Calculated properties

compound  space group  functional  remark  result
Ti6Mn5In  Immm  r2SCAN meta-GGA  -  formation energy -0.12 eV per atom
ScCuAu  I4mm  r2SCAN meta-GGA  -  volume 16.6 Å³ per atom
AgIrS2  R-3m  r2SCAN shifted to the HSE06 gap  -  refractive index at long wavelengths 3.09; electronic permittivity 9.53; refractive index at 589 nm 3.74; birefringence at long wavelengths 0.020; birefringence at 589 nm 0.433; onset of direct absorption at 1 per μm 2.14 eV
Rb2HgSeBr6  I4/mmm  r2SCAN+rVV10  -  formation energy -0.98 eV per atom
Sr2Rh4IrSb3  P-4m2  r2SCAN meta-GGA  metallic, and in good metals electrons carry most of the heat  bulk over shear modulus 3.04; longitudinal sound speed 4.26 km/s; transverse sound speed 2.04 km/s; mean sound speed 2.29 km/s; Debye temperature 247 K; minimum lattice thermal conductivity 0.61 W/(m K)
La3YCo  C2/m  r2SCAN meta-GGA  -  permittivity at 633 nm (ε1) -1.1; permittivity at 633 nm (ε2) 23
SrLaMnWO6  I-4  r2SCAN+U  -  mean Bader basin volume (Sr) 16.3 Å³; mean Bader basin volume (La) 18.5 Å³; mean Bader basin volume (Mn) 9.2 Å³; mean Bader basin volume (W) 9.5 Å³; mean Bader basin volume (O) 13.0 Å³
Fe3Al2Ge3  P-1  r2SCAN meta-GGA  -  formation energy -0.04 eV per atom
Cs3CdBr6  Cmc21  r2SCAN+rVV10  -  plasma frequency 2.03 eV; rms Fermi velocity 12.2 ×10⁵ m/s; resistivity times mean free path 145 ×10⁻¹⁶ Ω m²; lowest plasma frequency 0.01 eV; highest plasma frequency 3.52 eV; resistivity times mean free path along best axis 48.5 ×10⁻¹⁶ Ω m²
BaSr3Nb4O12  P4/mmm  r2SCAN meta-GGA  -  width of hyperbolic range 0.00 eV; mean interband ε2 from 800 to 2500 nm 0.27
Rb2Hf(PO4)2  P-3  r2SCAN meta-GGA  -  distance to the next valence band 0.00 eV
CaSe2  I4/mcm  r2SCAN meta-GGA  -  volume 24.6 Å³ per atom
Cs3LuV2O8  P2_1/m  r2SCAN meta-GGA  -  volume 18.8 Å³ per atom
trirutile CoSb2O6  -  r2SCAN+U shifted to the HSE06 gap  -  refractive index at long wavelengths 2.02; electronic permittivity 4.09; refractive index at 589 nm 2.08; birefringence at long wavelengths 0.093; birefringence at 589 nm 0.089; onset of direct absorption at 1 per μm 3.12 eV
Ca3Mg7Pd4  C2/m  r2SCAN meta-GGA  -  colour CIELAB (L*) 91; colour CIELAB (a*) -2; colour CIELAB (b*) 9; colour CIELAB (C*) 9
Ca3SnSi2O9  P2_1/c  r2SCAN meta-GGA  -  mean Bader basin volume (Ca) 12.0 Å³; mean Bader basin volume (Sn) 10.2 Å³; mean Bader basin volume (Si) 2.8 Å³; mean Bader basin volume (O) 15.6 Å³